Within r2SCAN+rVV10, orthorhombic Si(NH₂)F₃ (C222₁, orthorhombic) is found to have a V/N of 8.0 Å³/atom.